{"formula": "shorted PbTiO3-based FeCAP (P4mm phase, (001) orientation) with Cu(001) electrodes", "case": "17 cation planes thick, ending in PbO, fcc Cu strained to fit the film, abrupt single-domain model, at the interface that the polarization points away from", "xc": "r²SCAN+rVV10", "remark": "not checked against measurements; the electrode is strained by up to 8.7%", "areal density of contacts from the film's O to the electrode's Cu [per nm²]": 6.6, "shortest length of contacts from the film's O to the electrode's Cu [Å]": 1.87, "mean length of contacts from the film's O to the electrode's Cu [Å]": 1.87, "areal density of contacts from the film's Pb to the electrode's Cu [per nm²]": 6.6, "shortest length of contacts from the film's Pb to the electrode's Cu [Å]": 2.60, "mean length of contacts from the film's Pb to the electrode's Cu [Å]": 2.60}